First-principles data

formula & space group & system & method & remark & result & experiment \\
\hline
TiRhCo2 & I4/mmm & at 4.5 GPa & HSE06 & - & volume 11.8 Å³ per atom & - \\
monoclinic MgHg₂Cl₆ & #12 & - & r²SCAN+D3(BJ) & - & volume 24.7 Å³ per atom & - \\
tetragonal MnCrAl & #129 & - & HSE06 & - & elastic constant C33 335.2 GPa; elastic constant C44 144.2 GPa; Poisson's ratio (Hill average) 0.220; longitudinal speed of sound in a polycrystal 7.895 km/s; transverse speed of sound in a polycrystal 4.732 km/s; elastic Debye temperature 686.1 K & - \\
Nb2Pt & I4/mcm & +1.6% biaxial strain in the (001) plane, other dimensions held & r²SCAN+SOC & - & calculated band gap 0.00 eV & unstrained Nb2Pt (P42/mnm): band gap = 0 eV (a metal, no gap) \\
4H-tin disulfide & - & +1.5% shear strain between [1-100] and [11-20] & optB88-vdW & - & lowest optical phonon at the zone centre (negative if imaginary) 30.90 cm⁻¹ & - \\
tetragonal BaSe₂S & #113 & -3% uniaxial strain along [100] & PBEsol & without LO-TO splitting & top optical phonon 356 cm⁻¹ & - \\
orthorhombic tungsten(VI) oxide & #60 & +1% uniaxial strain along [100], other dimensions held & CHGNet 0.3.0 (machine-learned potential) & - & lowest optical phonon at the zone centre (negative if imaginary) 34.53 cm⁻¹ & - \\
triclinic Cd₄ZnHgSe₆ & #1 & - & PET-OMat-S+D3(BJ) (machine-learned potential) & - & transverse speed of sound in a polycrystal 1.627 km/s; elastic Debye temperature 180.2 K & - \\
Ca2SbBr & R-3m & - & PET-OMAD-S (machine-learned potential) & - & bulk modulus 27 GPa & - \\
hexagonal Na₃AgTe & #176 & - & HSE06 & without LO-TO splitting & top optical phonon 249 cm⁻¹ & - \\
monoclinic SrAsPN₄ & #9 & - & LDA & - & calculated band gap 2.83 eV & - \\
rhombohedral InGa₄P₅ & #160 & - & HSE06 & - & mean electron mass 0.16 electron masses & - \\
MgSiAs2 & Pna21 & - & rMS-RPBEl & - & volume 24.1 Å³ per atom & - \\
hexagonal Ti₆SeO₅ & #189 & +2% biaxial strain in the (10-10) plane & CHGNet 0.3.0 (machine-learned potential) & - & lowest optical phonon at the zone centre (negative if imaginary) 56.55 cm⁻¹ & - \\
InHgF3 & Pm-3m & - & vdW-DF-cx & - & shear modulus (Hill average) 15.31 GPa; Young's modulus (Hill average) 43.08 GPa; elastic constant C11 131.9 GPa; elastic constant C12 49.69 GPa; elastic constant C44 6.75 GPa & - \\
monoclinic BeHgS₂ & #8 & +1.5% biaxial strain in the (001) plane & PBEsol & doubtful & mean electronic relative permittivity 7.534; long-wavelength refractive index (mean over directions) 2.745 & - \\
tetragonal BaLaCoO₄ & #107 & - & HSE06 & doubtful: it relaxed to a cell whose proportions differ from the given one's by over 8% & volume 13.9 Å³ per atom & - \\
orthorhombic YMnNiGe₂ & #22 & - & HSE06 & - & calculated band gap 0.00 eV & - \\
hexagonal TaNbCN & #187 & - & optB88-vdW & - & density of states within about 0.2 eV of the Fermi level 0.513 states/eV per atom & - \\
Al2B4AsP5 & Cm & - & PET-OMat-S (machine-learned potential) & - & energy of formation -0.20 eV per atom & - \\
trigonal Cd₂ZnSe₂Te & #156 & - & PET-MAD-S 1.6 (machine-learned potential) & - & volume 28.7 Å³ per atom & - \\
orthorhombic IrRhIn₂ & #47 & - & PET-MAD-S 1.6 (machine-learned potential) & doubtful: it relaxed to a cell whose proportions differ from the given one's by over 8% & energy of formation -0.33 eV per atom & - \\
trigonal Y₃As₂Bi & #164 & - & PBEsol & - & lowest optical phonon at the zone centre (negative if imaginary) 83.79 cm⁻¹ & - \\
half-Heusler YNiBi & F-43m & at 2 GPa & PBEsol & - & volume 21.3 Å³ per atom & - \\
orthorhombic WMoIrRu & #47 & - & PBEsol & - & density of states within about 0.2 eV of the Fermi level 0.765 states/eV per atom; mean Fermi velocity 6.148 10⁵ m/s; shear modulus (Hill average) 168.0 GPa; Young's modulus (Hill average) 431.8 GPa; Drude plasma energy (mean over directions) 7.795 eV; resistivity times mean free path, ρλ (mean over directions) 5.760 10⁻¹⁶ Ω m² & - \\
tetragonal Ag₅Cu₃ & #123 & +1.5% uniaxial strain along [110], other dimensions held & r²SCAN & - & density of states within about 0.2 eV of the Fermi level 0.268 states/eV per atom & - \\
orthorhombic Sr₂HfO₄ & #55 & - & PET-MAD-S 1.6+D3(BJ) (machine-learned potential) & - & volume 14.7 Å³ per atom & - \\
Zn2GeSiN4 & I-42m & -2% uniaxial strain along [001] & PBEsol & - & calculated smallest direct gap 1.858 eV & - \\
ScMnAu4 & P4/mmm & - & HSEsol & - & density of states within about 0.4 eV of the Fermi level 0.279 states/eV per atom; spin polarisation near the Fermi level 3.54 %; largest spin moment on one atom 4.407 μB & - \\
Sr3HgF8 & Pm-3m & - & PBEsol & - & hole mass (harmonic mean over directions) 2.592 m_e; shear modulus (Hill average) 27.12 GPa; Young's modulus (Hill average) 73.09 GPa; highest zone-centre vibration of the computed cell 350.5 cm⁻¹; energy of mixing from SrF2 and HgF2 in the Fm-3m structure 7.686 meV/atom; Poisson's ratio (Hill average) 0.347 & - \\
Zr5Co & P4/mmm & - & HSEsol & - & calculated band gap 0.00 eV & - \\
Ni4N & Pm-3m & - & optB86b-vdW+SOC & - & calculated band gap 0.00 eV & - \\